Formula	System	Functional	Result
antifluorite K2Te	[001]–[110] shear strain: +6.75%	AM05	computed minimum vertical band gap 2.245 eV
lead oxide (PbO)	sheet	r2SCAN	electron affinity 1.8 eV